First-principles data

crystal & symmetry & system & method & remark & isotropic ⁷⁵As hyperfine coupling a [MHz] & axial ⁷⁵As hyperfine coupling b (A∥ = a + 2b) [MHz] \\
\hline
zinc-blende GaAs & F$\bar{4}$3m & substitutional Cl impurity at the As site (Cl$_{\mathrm{As}}$), charge +1, spin 1/2, about C3v symmetry, nucleus: As with 4 Ga at 2.45 Å, 6.16 Å from the atom with the most spin, mean of 3 alike & DD-PBE0 on HSE06 geometries & this charge is never the stable one; the isotropic part lacks core polarization & 87.8 & 5.87 \\
α-quartz SiO$_{2}$ & - & H-As pair (H$_{\mathrm{i}}$–As$_{\mathrm{Si}}$), charge +1, spin 1/2, about C1 symmetry, nucleus: As with 4 O at 1.71 to 2.20 Å, part of the defect and with the most spin & DD-PBE0 on HSE06 geometries & this charge is never the stable one; the isotropic part lacks core polarization & 4286 & 127 \\